1. Sr2RhZn (Amm2): vdW-DF2 density of states within about 0.2 eV of the Fermi level 0.524 states/eV per atom, mean Fermi velocity 4.223 10⁵ m/s
2. InGeI2Br (Cm): r²SCAN volume 36.9 Å³/atom
3. KIrO2 (P6_3/mmc): WC mean electron effective mass 1.19 m_e
4. AgInC4N4 (P-43m): HSE computed smallest direct gap 5.805 eV
5. B19 MoIr (Pmma): DFT-LDA (remark: without LO-TO splitting) highest zone-center phonon frequency 231 cm-1
6. ordered Ga0.5Al0.5O (R-3m): r²SCAN lowest optical phonon at the zone centre (negative if imaginary) 120.5 cm⁻¹
7. WRuCo2 (P4/mmm): PET-OMat-S (machine-learned potential) (remark: without LO-TO splitting) highest zone-center phonon frequency 230 cm-1
8. Y3IrAg2 (P-3m1): LAK volume 23.4 Å³/atom
9. ferroelectric LiNbO3, +1% biaxial strain in the (0001) plane: GGA-PBEsol computed smallest direct gap 3.510 eV; vs expt.: unstrained LiNbO3 (R3c): smallest direct gap = 4.3 eV (single crystal, 298 K, direct transition)
10. Ba2Br5 (Ibam), -0.75% biaxial strain in the (001) plane: GGA-PBEsol volume 30.9 Å³/atom
11. GeTe2 (P2_1/c), at 1.5 GPa: r2SCAN+D3(BJ) (remark: without LO-TO splitting) highest zone-center phonon frequency 243 cm-1
12. KSrHgP (F-43m): WC computed smallest direct gap 0.984 eV
13. AlGeTe2 (R-3m): optB86b-vdW formation energy -0.19 eV/atom
14. ZrIrCu (Cmcm): GGA-PBEsol density of states within about 0.2 eV of the Fermi level 0.581 states/eV per atom, shear modulus (Hill average) 69.23 GPa, Young's modulus (Hill average) 185.5 GPa, Poisson's ratio (Hill average) 0.340, longitudinal speed of sound in a polycrystal 4.879 km/s, transverse speed of sound in a polycrystal 2.404 km/s
15. SrCaYAgSe4 (P2/m): r²SCAN hole mass (harmonic mean over directions) 0.591 m_e, highest zone-centre vibration of the computed cell 229.2 cm⁻¹, energy of mixing from Ca2YAgSe4 and Sr2YAgSe4 in the P2/m structure -11.48 meV/atom
16. gupeiite (Fe3Si), -2.4% uniaxial strain along [110]: MACE-MPA-0 (machine-learned potential) energy relative to the unstrained cell 4.731 meV/atom, uniaxial stress, positive in tension -5.497 GPa
17. GaAl2B2N5 (Cm): r²SCAN lattice constant a 14.96 Å, lattice constant b 2.881 Å, lattice constant c 4.176 Å, density 4.136 g/cm³, mean distance to the nearest neighbour 1.688 Å, β of the conventional cell 106.2 °
18. AuSbS2 (Pnma): DFT-LDA hole mass (harmonic mean over directions) 0.765 m_e
19. FeB-type HfSi (Pnma), at 2.5 GPa: GGA-PBEsol density of states within about 0.2 eV of the Fermi level 0.219 states/eV per atom
20. NiAs-type ScTe: GGA-PBEsol bulk modulus 70 GPa
21. ordered Si0.5Sn0.5 (P-6m2), -1% biaxial strain in the (0001) plane: r²SCAN energy relative to the unstrained cell 2.705 meV/atom, mean in-plane stress, positive in tension -1.635 GPa
22. CaMgS2 (R-3m): RPA@r2SCAN formation energy -2.14 eV/atom
23. TaCo3 (Fmmm): PBEsol+SOC net magnetic moment 0.57 μB/atom
24. MgHfSiO5 (Cc), on the lattice of MgTiSiO5: r²SCAN mean electronic relative permittivity 3.241, long-wavelength refractive index (mean over directions) 1.800